Calculated properties

Crystal  Space group  Case  Method  Remark  Result
Ni2PtCo3Fe4  Amm2, No. 38  -  MACE-MPA-0 (machine-learned potential)  without LO-TO splitting  top zone-centre optical mode 238 1/cm
Na2Nb2Se3S  P3m1  neutral Se vacancy (site 3 of 3), 32-atom cell, from the pure elements  PBEsol  -  E_f 3.73 eV